DFT results

Q: What does LDA give for Ti2AgCu3Al2 (Pm, monoclinic)?
A: The density of states within about 0.2 eV of the Fermi level is 0.803 states/eV per atom and the largest spin moment on one atom is 0.000 μB.

Q: What does LDA give for LaNbS4 (Cm, monoclinic) (remark: doubtful)?
A: The density of states within about 0.2 eV of the Fermi level is 0.324 states/eV per atom.

Task: estimate the PBEsol result for Nb6PtPd (P4/mmm, tetragonal).
Answer: density of states within about 0.2 eV of the Fermi level 1.052 states/eV per atom

Task: estimate the r²SCAN result for SiSn (Fm-3m, cubic).
Answer: density of states within about 0.2 eV of the Fermi level 0.511 states/eV per atom and mean Fermi velocity 13.06 10⁵ m/s

Q: What does r²SCAN give for cubic Nb3Sn (pressurized to 9 GPa)?
A: The density of states within about 0.2 eV of the Fermi level is 1.344 states/eV per atom.

Task: estimate the PBE result for TaNbCN (P3m1) (-0.5% uniaxial strain along [1-100]).
Answer: density of states within about 0.2 eV of the Fermi level 0.521 states/eV per atom, mean Fermi velocity 3.664 10⁵ m/s, energy relative to the unstrained cell 0.426 meV/atom and uniaxial stress, positive in tension -2.298 GPa

Q: What does AM05 give for RuNi2Si6 (P-3m1, trigonal) (+1.5% [11-20]/[1-100] shear strain)?
A: The density of states within about 0.2 eV of the Fermi level is 0.254 states/eV per atom.

Q: What does LDA give for CoNiSi2 (P4/mmm, tetragonal)?
A: The density of states within about 0.2 eV of the Fermi level is 0.567 states/eV per atom and the mean Fermi velocity is 4.027 10⁵ m/s.

Q: What does r2SCAN+rVV10 give for MnPb (P2_13, cubic) (remark: not the ground state)?
A: The density of states within about 0.2 eV of the Fermi level is 0.516 states/eV per atom, the spin polarisation near the Fermi level is -38.00 % and the largest spin moment on one atom is 4.010 μB.

Q: What does PBE give for RuCoAl (Cmcm, orthorhombic)?
A: The density of states within about 0.2 eV of the Fermi level is 0.804 states/eV per atom, the spin polarisation near the Fermi level is -16.61 % and the largest spin moment on one atom is 1.683 μB.

Task: estimate the PBE result for NbVTi2Si4 (Pmmm).
Answer: density of states within about 0.2 eV of the Fermi level 0.578 states/eV per atom

Task: estimate the r²SCAN result for Z phase (NbCrN).
Answer: density of states within about 0.2 eV of the Fermi level 0.360 states/eV per atom